Computed values

BeCdZn2S4 [#160], neutral interstitial Cu, 32-atom cell by HSE06 hybrid DFT (remark: doubtful) → total spin moment ms of the cell 0.485 Bohr magnetons, maximum local spin moment 0.068 Bohr magnetons
Ti2TaMoCo8 [#25], Zr substitutional on Ti (next to 12 Co, 2 Ta and 2 Ti), 1 in 4 by v2-sregTM (remark: doubtful) → total spin moment ms of the cell 8.667 Bohr magnetons
BaLaNiBiO6 [#8], Mo substitutional on Bi, 1 in 4 by DFT (PBEsol) → total spin moment ms of the cell 3 Bohr magnetons, maximum local spin moment 0.829 Bohr magnetons
AgInPtO4 [#74], Pb substitutional on In, 1 in 4 by SCAN+rVV10 (remark: doubtful: the moment doesn't fit the electron count, so bands are partly filled on this k-mesh) → total spin moment ms of the cell 0.667 Bohr magnetons, maximum local spin moment 0.094 Bohr magnetons